DFT results

GGA-PBEsol predicts that trigonal europium manganese hydride Eu2MnH6 in P-3m1, no. 164 has a minimum optical phonon frequency ω_min at the Γ point (imaginary modes negative) of 104.0 cm⁻¹.
SevenNet-l3i5 (machine-learned potential) gives TaPtNi2 in P4/mmm a minimum optical phonon frequency ω_min at the Γ point (imaginary modes negative) of 46.52 cm⁻¹.
PET-MAD-S 1.6 (machine-learned potential) gives tetragonal CsKAl2Pb2 intermetallic in P4mm, no. 99 a minimum optical phonon frequency ω_min at the Γ point (imaginary modes negative) of 24.05 cm⁻¹.
PET-OMat-S (machine-learned potential) gives monoclinic V4Pd5Pt3 intermetallic in C2, no. 5 a minimum optical phonon frequency ω_min at the Γ point (imaginary modes negative) of 86.55 cm⁻¹.
GGA-PBEsol gives tetragonal LaMnSiN in P4/nmm, no. 129 a minimum optical phonon frequency ω_min at the Γ point (imaginary modes negative) of 101.5 cm⁻¹.
LDA gives tetragonal HfSiSe (hafnium silicon selenide) in P4/nmm, no. 129 (+2% equibiaxial strain in (100)) a minimum optical phonon frequency ω_min at the Γ point (imaginary modes negative) of 92.17 cm⁻¹.
r²SCAN gives delta-TiH2 in Fm-3m a minimum optical phonon frequency ω_min at the Γ point (imaginary modes negative) of 1113 cm⁻¹.
SevenNet-l3i5 (machine-learned potential) gives tetragonal palladium hafnium germanide Pd2HfGe2 in I4/mmm, no. 139 a minimum optical phonon frequency ω_min at the Γ point (imaginary modes negative) of 52.86 cm⁻¹.
EAM (force field) gives triclinic Co6PdPt3Ni4 intermetallic in P1, no. 1 a minimum optical phonon frequency ω_min at the Γ point (imaginary modes negative) of 67.08 cm⁻¹.
GGA-PBEsol gives orthorhombic V2Cu intermetallic in Fmmm, no. 69 a minimum optical phonon frequency ω_min at the Γ point (imaginary modes negative) of 122.1 cm⁻¹.
MACE-MPA-0 (machine-learned potential) predicts that monoclinic Y6CP2S3 in C2/m, no. 12 has a minimum optical phonon frequency ω_min at the Γ point (imaginary modes negative) of 89.34 cm⁻¹.
GGA-PBEsol predicts that Hf3NiN in Cmcm has a minimum optical phonon frequency ω_min at the Γ point (imaginary modes negative) of 80.52 cm⁻¹.